Calculated properties

Ag4Au4Ge [I4/mmm, #139]
functional: r2SCAN meta-GGA
atomic volume: 17.4 Å³ per atom

Sc2In3BN6 [P3m1]
functional: DFT (PBEsol)
atomic volume: 10.9 Å³ per atom

HNZr [P4/nmm, #129]
functional: OFR2
atomic volume: 11.5 Å³ per atom

AlAs3Ga3N [Pmm2, #25]
functional: GFN1-xTB (tight binding)
atomic volume: 20.1 Å³ per atom

Cd3Zn8 [C2/m, #12]
functional: HISS
atomic volume: 17.2 Å³ per atom

RhTi2 [I4/mmm, #139], under an applied pressure of 2.5 GPa
functional: PET-OMat-S (machine-learned potential)
atomic volume: 15.2 Å³ per atom

LaOSe2Te [P4/nmm, #129], under biaxial strain of +1.5% in the (001) plane
functional: r2SCAN meta-GGA
atomic volume: 24.4 Å³ per atom

BaNi2Sn2Sr [Cm, #8]
functional: r2SCAN meta-GGA
atomic volume: 26.5 Å³ per atom